Computed values

## Mg5SSe4 in I4/mmm
BEEF-vdW results
cell volume per atom: 20.5 Å³ per atom

## triclinic RbSeO4 in P-1, no. 2
MACE-MPA-0 (machine-learned potential) results
cell volume per atom: 19.8 Å³ per atom

## cubic La4O in Pm-3m, no. 221, -2.4% biaxial strain in the (110) plane
HISS results
cell volume per atom: 28.1 Å³ per atom

## monoclinic WVGe4 in C2/m, no. 12
r2SCAN results
cell volume per atom: 14.8 Å³ per atom